Computed values

With r²SCAN, we obtain for CeRhPb (#189) a computed band gap with SOC of 0.00 eV. With HSE, we obtain for Li3TiF8 (Cmcm) a computed electronic band gap of 3.90 eV. With r2SCAN+U, we obtain for Tl2SrUBr8 (#2) a convex hull distance ΔE_hull of 49 meV/atom and a mass per unit volume of 4.84 g/cm^3. With r2SCAN shifted to the HSE06 gap, we obtain for KFe2S3 (Cmcm) a computed absorption onset energy minus bandgap of 0.11 eV, a direct optical absorption onset E_onset at 10 μm⁻¹ of 2.56 eV, a direct-transition absorption coefficient α(589 nm) of 0.00 per μm and an ideal solar cell efficiency for a 0.5 μm thick absorber with direct absorption only of 12.1 %.